First-principles data

Task: estimate the DD-PBE0 on HSE06 geometries result for C on Si's site next to Ti on Si's site in beta-Si3N4 in P63/m (charge -1, spin 1/2, about Cs symmetry, nucleus: Si with 4 N at 1.73 to 1.74 Å, 4.74 Å from the atom with the most spin).
Answer: N↑ − N↓ in the atom's Voronoi cell 0.001 electrons

Q: What does transition-state theory on r2SCAN+rVV10 give for the reaction Cl* + SiH3* → SiH3Cl (ligand's removal by a reducing agent's fragment; following SiH3Cl → SiH3* + Cl*; the grafted Si is bonded to three Cu of the surface) on pristine Cu(111) surface (0.88 nm² supercell) (remark: not checked against measurements; a lower path may exist; the products lie above the transition state)?
A: The decadic logarithm of the kinetic constant for passing over the barrier, k in s⁻¹, at 100 °C is -0.8, the decadic logarithm of the kinetic constant for passing over the barrier, k in s⁻¹, at 200 °C is 1.9, the decadic logarithm of the kinetic constant for passing over the barrier, k in s⁻¹, at 300 °C is 3.6 and the decadic logarithm of the kinetic constant for passing over the barrier, k in s⁻¹, at 400 °C is 4.9.

Q: What does PW6B95-D3(BJ)//ωB97X-D3(BJ) give for ZrCl4 + BBr3 → ZrBrCl3 + BBr2Cl (gas-phase ligand exchange) (remark: not checked against measurements)?
A: The ΔH of reaction at 298 K is -11.3 kJ mol⁻¹.

Task: estimate the r²SCAN result for selenium replacing fluorine (Se_{F}) in α-AlF3 in #167.
Answer: local magnetic moment on the Se atom in charge state +4, within its PAW sphere 0.54 μ_B and local magnetic moment on the Se atom in charge state 0, within its PAW sphere 0.56 μ_B

Q: What does r2SCAN ΔSCF on r2SCAN+rVV10 geometries give for a Si atom (bonded to 3 H and N) of intact adsorbed SiH3(NMe2) on amorphous HfO2 with 6.7 OH per nm² (coverage 0.84 per nm²) (remark: not checked against measurements; one small patch, and a learned potential made the glass)?
A: The core-level Si 2p3/2 binding-energy shift (relative to Si bonded to 3 H and N in gaseous SiH3(NMe2)) is -0.78 eV, the initial-state part of the Si 2p3/2 shift (relative to Si bonded to 3 H and N in gaseous SiH3(NMe2)) is 0.47 eV and the final-state (screening) part of the Si 2p3/2 shift (relative to Si bonded to 3 H and N in gaseous SiH3(NMe2)) is -1.25 eV.

Task: estimate the r2SCAN+rVV10 result for a polar Pca2_1 HfO2(111) slab between the (0001) faces of two ruthenium electrodes shorted together (6 cation planes thick, hcp Ru strained to fit the film, abrupt single-domain model, polarization counted from cubic fluorite, polarized from bottom to top, with one O vacancy just above cation plane 1 from the bottom (by its place in the cubic fluorite), on a site that is threefold in the bulk, one per 45 Å², neutral cell, planes counted from the interface that the polarization points away from) (remark: not checked against measurements; the vacancy moved to another sort of site, and these values are for that one).
Answer: layer-resolved out-of-plane cation–anion polar shift (cation layer 1) 0.14 angstrom, layer-resolved out-of-plane cation–anion polar shift (cation layer 2) 0.18 angstrom, layer-resolved out-of-plane cation–anion polar shift (cation layer 3) 0.18 angstrom, layer-resolved out-of-plane cation–anion polar shift (cation layer 4) 0.18 angstrom, layer-resolved out-of-plane cation–anion polar shift (cation layer 5) 0.18 angstrom and layer-resolved out-of-plane cation–anion polar shift (cation layer 6) 0.23 angstrom

Q: What does DD-RSH-CAM give for strontium replacing titanium (Sr_{Ti}) in tetragonal BaO3Ti in #99 (remark: the perfect host is probably unstable at 0 K)?
A: The charge-state transition level (0/-2) referenced to the VBM is 1.28 eV and the charge-state transition level (0/-2) under the CBM is 3.03 eV.

Q: What does r2SCAN-D4//ωB97X-D3(BJ) give for the gas-phase conversion of Al(CH3)(OH)Cl to Al(OH)2Cl via protonolysis by H2O with release of CH4?
A: The ΔH of reaction at 298 K is -128.7 kJ mol⁻¹.